Calculations on Ce on Al's site in GaAl7N8 in Cm (an ordered alloy, on the 4b site with 4 N neighbours at a mean 1.89 Å) with DD-RSH-CAM (remark: not checked against measurements) yield a PL band width W(300 K) for hole capture by the 0 state of 0.66 eV.

Calculations on substitutional Sc on the Al site in monoclinic Al7BN8 in Cm, monoclinic (an ordered alloy, on the 4b site with 4 N neighbours at a mean 1.90 Å) with DD-RSH-CAM yield a PL band width W(300 K) for hole capture by the -1 state of 0.77 eV.